Simulation summary

rev-vdW-DF2 run on PdNi₂P, film with its surfaces parallel to the (010) planes, about 8 Å thick (on the ordered crystal's own axes) finished: workfunction = 4.85 eV
PBEsol+D3(BJ) run on Mg₂Ag₂In, film with its surfaces parallel to the (100) planes, about 8 Å thick (on the ordered crystal's own axes) finished: workfunction = 3.91 eV
DFT-r2SCAN run on URh₂Ge₂(100) [P4/nmm, no. 129], 8.3 Å film (remark: not the ground state) finished: workfunction = 4.32 eV
DFT-PBEsol run on ZrTi₃Te₈, 2D slab finished: workfunction = 4.85 eV
DFT-PBEsol run on VPtGa(110) [I4mm, no. 107], 3.9 Å film finished: workfunction = 4.69 eV
DFT-HSE06 run on NiAs-type CoSb [P63/mmc], (11-20) surface, 5.7 Å film (remark: doubtful) finished: workfunction = 4.66 eV
r2SCAN+rVV10 run on V₅Cr₃(110) [P4/mmm, no. 123], 10.2 Å film finished: workfunction = 4.95 eV
HISS run on CuAuO2 [P63/mmc], (10-10) surface, 12.9 Å film (remark: doubtful: this k-mesh is coarse for a metal) finished: workfunction = 6.85 eV
DFT-HSE06 run on BaY2S3 [P-3m1], (10-10) surface, 3.4 Å film finished: workfunction = 3.70 eV
HISS run on TaNb₆(100) [I4/mmm, no. 139], 8.2 Å film finished: workfunction = 3.50 eV
DFT-PBEsol run on Sr₃Pd₂As₃(001) [Cmcm, no. 63], 7.9 Å film finished: workfunction = 4.10 eV
DFT-PBEsol run on Sc₅PdGa₄(110) [P4/mmm, no. 123], 4.7 Å film finished: workfunction = 3.65 eV
DFT-HSE06 run on Ti₅WGe₂Si₂(010) [Cmmm, no. 65], 8.7 Å film finished: workfunction = 3.85 eV
DFT-PBEsol run on manganese(II) nitride, film with its surfaces parallel to the (101) planes, about 11 Å thick, with Cd for the outermost Mn (remark: doubtful) finished: workfunction = 3.94 eV
DFT-PBEsol run on Y₆AlTe₂(10-10) [P-62m, no. 189], 21.3 Å film finished: workfunction = 3.17 eV
DFT-PBEsol run on Rh₄Pt₅, film with its surfaces parallel to the (110) planes, about 12 Å thick ({100} on the underlying cubic axes), with Ni for the outermost Pt finished: workfunction = 4.97 eV
DFT-PBEsol run on IrCo₂Ni(11-20) [P-6m2, no. 187], 7.8 Å film finished: workfunction = 4.73 eV
DFT (LDA) run on MgYAlGe₂(11-20) [P3m1, no. 156], 6.4 Å film finished: workfunction = 4.40 eV
DFT-PBEsol run on HfNb₂Mo₈(100) [C2/m, no. 12], 7.8 Å film finished: workfunction = 4.00 eV
DFT-PBEsol run on SbSe2, Bi substituting for Sb in a sheet, 1 in 12 finished: workfunction = 5.33 eV
DFT (LDA) run on CaMg₂Cu₄(100) [I4/mmm, no. 139], 9.9 Å film finished: workfunction = 4.27 eV
DFT-r2SCAN run on Ti₆TaCo₅(001) [Immm, no. 71], 12.6 Å film (remark: doubtful) finished: workfunction = 4.13 eV
DFT-HSE06 run on Ta₈Ag(110) [I4/mmm, no. 139], 13.6 Å film finished: workfunction = 4.86 eV
vdW-DF2 run on Ag₃Br₂Cl₂(110) [P-1, no. 2], 9.2 Å film finished: workfunction = 6.54 eV
TASK run on BaAuAgGe₂(100) [I-4m2, no. 119], 6.9 Å film finished: workfunction = 3.17 eV
DFT-HSE06 run on In₃Sb₂(10-10) [P-3m1, no. 164], 17.0 Å film (remark: doubtful) finished: workfunction = 4.13 eV
r2SCAN+rVV10 run on LaRhNiSnAs(100) [P4/nmm, no. 129], 6.4 Å film (remark: doubtful: the cell's symmetry or starting geometry may have kept it from a lower structure) finished: workfunction = 3.98 eV
DFT-PBEsol run on Ir₇Rh₂(10-10) [P-31m, no. 162], 8.1 Å film finished: workfunction = 4.98 eV
DFT-HSE06 run on VRu₂Zn(110) [Fm-3m, no. 225], 8.4 Å film finished: workfunction = 4.63 eV
BEEF-vdW run on FePt5Zn4 [P4/mmm], (101) surface, 11.1 Å film finished: workfunction = 4.63 eV
vdW-DF-cx run on PtCuAl(110) [F-43m, no. 216], 8.2 Å film finished: workfunction = 4.71 eV
DFT-r2SCAN run on PtAu₅(010) [Cmmm, no. 65], 11.9 Å film (remark: doubtful: the k-mesh, or the interpolation on it, may be too coarse) finished: workfunction = 5.23 eV